Computed values

hybrid DFT (HSE06) run on calcium- and titanium-codoped wurtzite AlN, with 12.5% and 12.5% of cation sites occupied, respectively, unstressed single-domain crystal, disorder represented by a single Al36Ca6Ti6N48 quasirandom cell (remark: not checked against measurements) finished: piezoelectric tensor element e33 = 1.66 C/m², piezoelectric tensor element e31 = -0.51 C/m², piezoelectric tensor element e15 = -0.27 C/m², piezoelectric modulus e31,f of a laterally clamped film = -1.23 C/m²